DFT results

a collision-limit estimate on CCSD(T)//PBE0-D3(BJ) gives the gas-phase reaction GeCl3(NMe2) → GeCl2(NMe2) + Cl (remark: not checked against measurements) a log10 of an upper bound on the high-pressure rate constant in s⁻¹ at 200 °C of -23.7, a log10 of an upper bound on the high-pressure rate constant in s⁻¹ at 300 °C of -16.6 and a log10 of an upper bound on the high-pressure rate constant in s⁻¹ at 400 °C of -11.5.
a collision-limit estimate on ωB97M(2)//PBE0-D3(BJ) gives the gas-phase reaction Te(NHMe)2 → Te(NHMe) + NHMe (remark: not checked against measurements) a log10 of an upper bound on the high-pressure rate constant in s⁻¹ at 200 °C of -3.7, a log10 of an upper bound on the high-pressure rate constant in s⁻¹ at 300 °C of 0.2 and a log10 of an upper bound on the high-pressure rate constant in s⁻¹ at 400 °C of 3.0.
a collision-limit estimate on ωB97M(2)//PBE0-D3(BJ) gives the gas-phase reaction BH3(NHMe2) → BH3 + HNMe2 (remark: not checked against measurements) a log10 of an upper bound on the high-pressure rate constant in s⁻¹ at 200 °C of 1.1, a log10 of an upper bound on the high-pressure rate constant in s⁻¹ at 300 °C of 4.0 and a log10 of an upper bound on the high-pressure rate constant in s⁻¹ at 400 °C of 6.1.
a collision-limit estimate on r2SCAN-D4//PBE0-D3(BJ) predicts that the gas-phase reaction FeI → Fe + I (remark: not checked against measurements; a ground state's spin is unsure) has a log10 of an upper bound on the high-pressure rate constant in s⁻¹ at 200 °C of -12.5, a log10 of an upper bound on the high-pressure rate constant in s⁻¹ at 300 °C of -7.8 and a log10 of an upper bound on the high-pressure rate constant in s⁻¹ at 400 °C of -4.5.
a collision-limit estimate on r2SCAN-D4//PBE0-D3(BJ) gives the gas-phase reaction Y(EtCp)3 → Y(EtCp)2 + EtCp (remark: not checked against measurements) a log10 of an upper bound on the high-pressure rate constant in s⁻¹ at 200 °C of -20.0, a log10 of an upper bound on the high-pressure rate constant in s⁻¹ at 300 °C of -12.8 and a log10 of an upper bound on the high-pressure rate constant in s⁻¹ at 400 °C of -7.8.
a collision-limit estimate on ωB97M(2)//PBE0-D3(BJ) predicts that the gas-phase reaction SbCl2(hmds) → SbCl2 + hmds (hmds: bis(trimethylsilyl)amido) (remark: not checked against measurements) has a log10 of an upper bound on the high-pressure rate constant in s⁻¹ at 200 °C of -14.0, a log10 of an upper bound on the high-pressure rate constant in s⁻¹ at 300 °C of -7.9 and a log10 of an upper bound on the high-pressure rate constant in s⁻¹ at 400 °C of -3.6.
a collision-limit estimate on PBE0-D3(BJ) gives the gas-phase reaction Sn(acnac)2 → Sn(acnac) + acnac (acnac: 4-methylamino-3-penten-2-onato) (remark: not checked against measurements) a log10 of an upper bound on the high-pressure rate constant in s⁻¹ at 200 °C of -11.9, a log10 of an upper bound on the high-pressure rate constant in s⁻¹ at 300 °C of -6.0 and a log10 of an upper bound on the high-pressure rate constant in s⁻¹ at 400 °C of -1.9.
a collision-limit estimate on PBE0-D3(BJ) predicts that the gas-phase reaction Pd(CO)4 → Pd(CO)3 + CO (remark: not checked against measurements) has a log10 of an upper bound on the high-pressure rate constant in s⁻¹ at 200 °C of 12.7.
a collision-limit estimate on ωB97M(2)//PBE0-D3(BJ) predicts that the gas-phase reaction Sr(C5Me5)2 → Sr(C5Me5) + C5Me5 (remark: not checked against measurements) has a log10 of an upper bound on the high-pressure rate constant in s⁻¹ at 200 °C of -15.8, a log10 of an upper bound on the high-pressure rate constant in s⁻¹ at 300 °C of -9.5 and a log10 of an upper bound on the high-pressure rate constant in s⁻¹ at 400 °C of -5.1.
a collision-limit estimate on ωB97M-V//PBE0-D3(BJ) gives the gas-phase reaction Zr(NMe2)4(NH3) → Zr(NMe2)4 + NH3 (remark: not checked against measurements) a log10 of an upper bound on the high-pressure rate constant in s⁻¹ at 200 °C of 12.6.
a collision-limit estimate on ωB97M(2)//PBE0-D3(BJ) gives the gas-phase reaction NI3 → NI2 + I (remark: not checked against measurements) a log10 of an upper bound on the high-pressure rate constant in s⁻¹ at 200 °C of 5.3, a log10 of an upper bound on the high-pressure rate constant in s⁻¹ at 300 °C of 7.3 and a log10 of an upper bound on the high-pressure rate constant in s⁻¹ at 400 °C of 8.7.
a collision-limit estimate on CCSD(T)//PBE0-D3(BJ) gives the gas-phase reaction Mo(CO)5(CNMe) → Mo(CO)4(CNMe) + CO (CNMe: methyl isocyanide) (remark: not checked against measurements) a log10 of an upper bound on the high-pressure rate constant in s⁻¹ at 200 °C of 1.8, a log10 of an upper bound on the high-pressure rate constant in s⁻¹ at 300 °C of 4.9 and a log10 of an upper bound on the high-pressure rate constant in s⁻¹ at 400 °C of 7.0.
a collision-limit estimate on PBE0-D3(BJ) predicts that the gas-phase reaction CrF4 → CrF3 + F (remark: not checked against measurements) has a log10 of an upper bound on the high-pressure rate constant in s⁻¹ at 200 °C of -21.8, a log10 of an upper bound on the high-pressure rate constant in s⁻¹ at 300 °C of -15.0 and a log10 of an upper bound on the high-pressure rate constant in s⁻¹ at 400 °C of -10.1.
a collision-limit estimate on r2SCAN-D4//PBE0-D3(BJ) predicts that the gas-phase reaction PMe2F → PMe2 + F (remark: not checked against measurements) has a log10 of an upper bound on the high-pressure rate constant in s⁻¹ at 200 °C of -36.6, a log10 of an upper bound on the high-pressure rate constant in s⁻¹ at 300 °C of -27.2 and a log10 of an upper bound on the high-pressure rate constant in s⁻¹ at 400 °C of -20.6.
a collision-limit estimate on ωB97M-V//PBE0-D3(BJ) predicts that the gas-phase reaction HfF2(OH)2 → HfF2(OH) + OH (remark: not checked against measurements) has a log10 of an upper bound on the high-pressure rate constant in s⁻¹ at 200 °C of -43.3, a log10 of an upper bound on the high-pressure rate constant in s⁻¹ at 300 °C of -32.8 and a log10 of an upper bound on the high-pressure rate constant in s⁻¹ at 400 °C of -25.4.
a collision-limit estimate on PBE0-D3(BJ) predicts that the gas-phase reaction V(NtBu)(OiPr)3 → V(NtBu)(OiPr)2 + OiPr (remark: not checked against measurements) has a log10 of an upper bound on the high-pressure rate constant in s⁻¹ at 200 °C of -16.6, a log10 of an upper bound on the high-pressure rate constant in s⁻¹ at 300 °C of -10.0 and a log10 of an upper bound on the high-pressure rate constant in s⁻¹ at 400 °C of -5.3.